crystal, space group, case, method, remark, result
FeSn2(BO3)2, "C2/m, #12", -, r²SCAN+U+rVV10, -, magnetic moment 0.0 μB per atom
Ag2BeGeO4, "I-4, #82", -, r²SCAN+SOC, "The undoped crystal's own electrons and holes change the coefficient by 10 μV/K or more up to 10¹⁹ per cm³ at 900 K, and the second set's often at heavier doping and lower temperature too. Those values, of which some even have their sign reversed, hang on the gap, and on giving electrons and holes the same relaxation time. r2SCAN usually makes a gap too narrow. HSE06 gives these bands a gap of 2.16 eV", undoped thermopower S at 600 K with relaxation time inversely proportional to the DOS -768 uV/K; undoped thermopower S at 900 K with relaxation time inversely proportional to the DOS -491 uV/K
Li4Ca2MgSi2N6, C2/m, electrons, HSE06+SOC, -, "max. power factor/τ (Seebeck magnitude ≥ 100 μV/K, T = 300 K) 6.5 ×10¹⁰ W/(m K² s)"
CuZnF4, C2/c, at 300 K, r²SCAN, -, wavenumber below which vibrational modes carry 50% of the heat current 54 1/cm; wavenumber below which vibrational modes carry 90% of the heat current 231 1/cm
ZnAlSbTe, "R3m, #160", T = 300 K, r²SCAN+rVV10, -, lattice thermal conductivity κL in the a direction 17 W m-1 K-1; lattice thermal conductivity κl in the b direction 17 W m-1 K-1; c-axis lattice thermal conductivity 15 W m-1 K-1
MgCd2Se3, "Imm2, #44", -, r²SCAN+rVV10, -, average on-site IFC (Mg) 98 N/m; average on-site IFC (Cd) 90 N/m; average on-site IFC (Se) 117 N/m
CuAl5Se8, C2, -, r²SCAN, -, dE_g/dT due to thermal expansion at 300 K -0.07 meV/K; band gap shift due to zero-point lattice expansion -14 meV; thermal expansion contribution to the band gap renormalization at 300 K (including zero-point expansion) -27 meV
PbPdF4, I4/mcm, at 300 K, r²SCAN, -, a-axis κph within one 100 nm crystallite 1.4 W m-1 K-1; lattice contribution to the thermal conductivity along b within one grain of size 100 nm 1.4 W m-1 K-1; c-axis lattice thermal conductivity of a single 100 nm grain 2.0 W m-1 K-1